Computed values

- the aqueous cleavage of the Al-Sb bond of Al(OH)2(H2O)-SbH2 (a cluster model of AlSb) by HF, 3 further explicit waters, etchant at 1 mol/L, a path on which the metal first binds the new group: ωB97M-V/C-PCM//B3LYP-D4 (remark: this method missed its lab check; includes the metal's uptake of water; the metal may hold too few waters) Gibbs energy of the second intermediate relative to the separated reactants (with the bond broken and a new group other than water on the metal, 25 °C) -64.0 kJ/mol, Gibbs energy of the third transition state relative to the separated reactants (H transfer, 25 °C) -40.1 kJ/mol
- 4H-SiC in P63mc, Ge on Si's site next to vanadium (V, which isn't a vacancy) on Si's site, 4H polytype, charge 0, spin 1/2, on the hexagonal site of Si and the quasi-cubic site of Si, about Cs symmetry, nucleus: Ge with 4 C at 1.95 to 1.97 Å, part of the defect, 3.14 Å from the atom with the most spin: DD-PBE0 on HSE06 geometries (remark: the isotropic part lacks core polarization) isotropic ⁷³Ge hyperfine coupling a -0.49 MHz, axial ⁷³Ge hyperfine coupling b (A∥ = a + 2b) 0.17 MHz
- MgO, rhodium substituting for magnesium, charge 0, spin 1/2, about D4h symmetry, nucleus: O with 5 Mg at 2.09 to 2.13 Å and 1 Rh at 2.12 Å, 2.12 Å from the atom with the most spin, mean of 4 alike: r2SCAN on HSE06 geometries quadrupole coupling eQVzz/h of ¹⁷O -3.71 MHz, net spin on the atom (in its Voronoi cell) 0.003 electrons
- the aqueous cleavage of the Si-Si bond of SiH3-SiH3 (a cluster model of silicon) by F⁻, 4 further explicit waters, etchant at 1 mol/L, associative path: DLPNO-CCSD(T)/CBS//B3LYP-D4 plus ωB97M-V/SMD solvation (remark: this method missed its lab check) Gibbs energy of the reactant complex relative to the separated reactants (25 °C) 29.7 kJ/mol, Gibbs energy of the first transition state relative to the separated reactants (Si-F forms, 25 °C) 71.3 kJ/mol, Gibbs energy of the first intermediate relative to the separated reactants (adduct, 25 °C) 59.2 kJ/mol, Gibbs energy of the second intermediate relative to the separated reactants (with the bond broken and a new group on the center, 25 °C) 85.4 kJ/mol, Gibbs energy of the third intermediate relative to the separated reactants (with the bond broken and a new group on the center, 25 °C) 86.9 kJ/mol, Gibbs energy of the fourth transition state relative to the separated reactants (H transfer, 25 °C) 88.7 kJ/mol
- the reaction PtF6* + Al* → PtF5* + AlF* on Pt(111): rev-vdW-DF2 (remark: this method puts whole depositions too far uphill) reaction energy (each species adsorbed separately) -3.09 eV
- monoclinic HfO2 in P21/c, S on O's site next to a vacancy of O, on the O site with 3 Hf neighbours at a mean 2.08 Å and the O site with 3 Hf neighbours at a mean 2.08 Å, net spin 1 μB at charge +1 and 0 μB at charge 0, in a metastable form at charge 0: r²SCAN (remark: such values missed their lab check) relaxation energy (charge +1, from the geometry of charge 0) 0.86 eV, Huang Rhys factor (charge +1, from the geometry of charge 0) 30, effective phonon energy (charge +1, along the +1/0 configuration coordinate) 22 meV, relaxation energy (charge 0, from the geometry of charge +1) 0.77 eV, Huang Rhys factor (charge 0, from the geometry of charge +1) 27, effective phonon energy (charge 0, along the +1/0 configuration coordinate) 21 meV
- wurtzite BeO, defect pair of fluorine substituting for oxygen and boron substituting for beryllium, ground-state configuration in each charge state: HSE (remark: not checked against measurements) relaxation volume (charge 0) 5.2 Å³, slope of the formation energy with tensile biaxial strain in the (001) plane (charge 0) -135 meV/%, slope of the formation energy with tensile strain under uniaxial stress along [100] (charge 0, minimum over orientations) -130 meV/%, slope of the formation energy with tensile strain under uniaxial stress along [100] (charge 0, maximum over orientations) 44 meV/%
- AlN, manganese substituting for aluminum, M_tot = 2 μ_B at q = +2, M_tot = 3 μ_B at q = +1: HISS (remark: such values missed their lab check) vertical emission energy if radiative (electron capture at charge +2) 4.85 eV, vertical photoionization energy (electron release from charge +1) 6.59 eV, vertical photoionization energy (hole release from charge +2) 1.77 eV
- gas-phase ligand exchange between HfH(CH3O)3 and AlH3 to form HfH2(CH3O)2 and AlH2(CH3O): ωB97M-V//ωB97X-D3(BJ) Eckart tunneling factor at the highest transition state (100 °C) 1, Eckart tunneling factor at the highest transition state (200 °C) 1, Eckart tunneling factor at the highest transition state (300 °C) 1, Eckart tunneling factor at the highest transition state (400 °C) 1
- cubic ordered Mg0.25Zn0.75Se in P-43m, phosphorus substituting for zinc, alloy with ordered site occupancies: DD-RSH-CAM distance from the P atom to its nearest neighbour, Se (charge 0) 2.41 Å, displacement of the P atom from the lattice site (charge 0) 0.63 Å, distance from the P atom to its nearest neighbour, Se (charge -1) 2.43 Å, displacement of the P atom from the lattice site (charge -1) 0.86 Å, distance from the P atom to its nearest neighbour, Se (charge -2) 2.34 Å, displacement of the P atom from the lattice site (charge -2) 1.66 Å
- beta-N4Si3 in P6_3/m, defect pair of phosphorus substituting for silicon and hafnium substituting for silicon, charge state -3: r²SCAN (remark: such values missed their lab check) initial-state Si 2p binding-energy shift from the perfect crystal (one atom 2.8 Å from the defect's centre) -2.09 eV, initial-state N 1s binding-energy shift from the perfect crystal (one atom 2.9 Å from the defect's centre) -2.28 eV, initial-state N 1s binding-energy shift from the perfect crystal (one atom 3.4 Å from the defect's centre, the lower in value of 2 sorts there) -1.11 eV, initial-state N 1s binding-energy shift from the perfect crystal (one atom 3.4 Å from the defect's centre, the higher in value of 2 sorts there) -0.80 eV, initial-state N 1s binding-energy shift from the perfect crystal (one atom 3.5 Å from the defect's centre) -3.53 eV, initial-state Si 2p binding-energy shift from the perfect crystal (one atom 3.6 Å from the defect's centre) -1.07 eV
- amorphous In-Ga-O with In:Ga = 2:1, O atom (bonded to 2 In and 2 Ga; 3.39 Å from the defect) at an O vacancy holding one H (charge +1; as H on metal; the missing O was bonded to 2 In and 1 Ga; nearest metals Ga at 1.9 Å, In at 2.3 Å, In at 2.6 Å, In at 3.2 Å and In at 3.4 Å): HSE06 on r2SCAN geometries (remark: such values missed their lab check; a learned potential made the glass) quadrupole coupling C_Q of ¹⁷O 2.51 MHz
- silanol-terminated SiO2(101) in the α-cristobalite structure, α_OH = 4.9 OH/nm² (single silanols only), reaction O-Fe(C5H5)* + H2 → O-FeH* + CpH (co-reactant's ligand exchange; following O-H* + FeCp2 → O-Fe(C5H5)* + CpH; the grafted Fe is bonded to one O and one OH of the surface), surface cell area 1.63 nm²: ωB97M-V//r2SCAN+rVV10 (remark: r2SCAN+rVV10 missed its lab check on barriers) activation barrier (from the adsorbed state) 1.41 eV, transition-state energy (relative to the separated reactants) 1.36 eV, reverse barrier (from the adsorbed products) 0.86 eV, overall barrier (largest rise from any state to a later one, desorption included) 1.41 eV
- amorphous In-Ga-Zn oxide (In:Ga:Zn = 4:1:1), In atom (neighbours O at 2.09, 2.13, 2.14 and 2.19 Å; H at 1.95 Å; nearest metal In at 3.15 Å; 1.95 Å from the defect) at an O vacancy holding two H (charge +2; as one H on metal and a hydroxyl; the missing O was bonded to 3 In and 1 Zn; nearest metals In at 2.1 Å, In at 2.3 Å, Zn at 2.3 Å, In at 2.6 Å and Ga at 3.3 Å): r2SCAN ΔSCF (remark: not checked against measurements; a learned potential made the glass; without the cell's charged background, about 0.2 eV higher per unit of positive charge) core-level In 3d binding-energy shift (relative to its element's mean in the defect-free film) 0.39 eV
- zinc-blende SZn in F-43m, gold substituting for zinc, M_tot = 2 μ_B at q = +1, M_tot = 1 μ_B at q = 0: r2SCAN + one-dimensional multiphonon theory with HSE06 coupling (remark: such values missed their lab check badly, and real capture can be far faster) direct multiphonon capture cross-section at 300 K (hole capture at charge 0) 3.2e-14 cm²
- AsO2(C2O4)(OH)²⁻ (aq), distorted tetrahedral, singlet, ligand bound by 1 carboxyl O; ligand, in any protonation state: oxalate: ωB97M-V/SMD//B3LYP-D4 with no outer waters HOMO energy -9.454 eV, LUMO energy (may be a diffuse state) 0.780 eV, continuum solvation energy -815.0 kJ/mol, dipole moment (about the center of mass) 10.66 D
- clean GaAs(001)-c(4×4)β, strained by −3.0% in its plane, neutral In atom on Ga's site, surface cell area 1.20 nm²: r2SCAN+rVV10 mean length of the In atom's bonds to the host (in the third atomic layer) 2.62 Å, mean length of the In atom's bonds to the host (in the fifth atomic layer) 2.57 Å, mean length of the In atom's bonds to the host (in the seventh atomic layer) 2.57 Å, mean length of the In atom's bonds to the host (in the ninth atomic layer) 2.56 Å
- amorphous TiSi2O6, one CO molecule, at one cell's bottleneck, in a ring of 1 Ti, 7 Si and 8 O atoms, centred 1.7 Å from the nearest atom of the undisturbed glass, closest contact O to O 2.58 Å: r2SCAN+rVV10 (remark: a learned potential made the glass) length of the hop over the barrier 6.6 Å, largest net move of an atom of the glass in the hop over the barrier 0.8 Å, barrier of that single hop from its shallower side (at coarser settings) 0.95 eV, barrier of that single hop from its deeper side (at coarser settings) 1.16 eV
- the reaction MoH2Cp2* → MoH2(Cp)* + (Cp)* on Si-terminated Mo5Si3(110): rev-vdW-DF2 (remark: this method missed its lab check; the saddle has no imaginary mode on a rigid slab; DFT didn't follow the whole path) activation barrier from the adsorbed reactant 0.31 eV, energy of the transition state relative to the gas-phase reactant -1.27 eV
- Ti_Mg + V_Mg co-doped rocksalt MgO (2 and 2 per 16 f.u.), minimum-energy configuration among those sampled, fully optimized, C2/m symmetry, a ≤ b ≤ c in pseudocubic notation: GGA-PBEsol (remark: the same calculation in r2SCAN+rVV10 missed its lab check) soft-mode frequency along a 243 cm-1, soft-mode frequency along b 200 cm-1, soft-mode frequency along c 213 cm-1, soft-mode share of the ionic permittivity along a 0.46, soft-mode share of the ionic permittivity along b 0.19, soft-mode share of the ionic permittivity along c 0.12
- Si vacancy decorated with 4 H atoms near the interface of Si3N4 on Si(001), in the silicon, 1.2 Å away from interface 1: HSE (remark: one site in one model; includes a wider rearrangement of the stack; its rebonding leaves an atom further out short of a bond; not checked against measurements) binding energy (positive if bound) relative to 4 separate atoms of interstitial H 8.5 Å into the Si (Fermi level at the VBM of Si) 5.23 eV
- single adatom of Fe at a step of type A (square microfacet) on Au(111): transition-state theory on RPBE with r2SCAN+rVV10's prefactor (remark: the same calculation in r2SCAN+rVV10 missed its lab check on barriers; the adatom is metastable, as it's lower once it enters or rearranges the surface) rate per path of hopping on the terrace (25 °C) 2e+10 s⁻¹, rate per path of hopping on the terrace (100 °C) 5.1e+10 s⁻¹
- the reaction MoHCp(CO)3* → MoHCp(CO)2* + CO* on Mo(110) precovered with 9.1 CO per nm², 1.75 nm² cell: rev-vdW-DF2 (remark: this method missed its lab check on clean surfaces' barriers; the saddle has no imaginary mode on a rigid slab; any barrier to entering the layer is left out) energy of the transition state relative to the gas-phase reactant -4.03 eV
- amorphous Ga-Zn-O with Ga:Zn = 2:1, O atom (bonded to 2 Ga and 1 Zn; 2.72 Å from the defect) at an O vacancy holding two H (charge +2; as one H on metal and a hydroxyl; the missing O was bonded to 2 Ga and 1 Zn; nearest metals Ga at 1.8 Å, Ga at 1.9 Å, Zn at 3.2 Å, Ga at 3.4 Å and Ga at 3.5 Å): r²SCAN (remark: not checked against measurements; a learned potential made the glass; without the cell's charged background, about 0.2 eV higher per unit of positive charge; with the core hole its sign may differ) initial-state O 1s binding-energy shift (relative to its element's mean in the defect-free film) 0.01 eV, initial-state O 1s binding-energy shift (relative to the same atom without the defect) 0.14 eV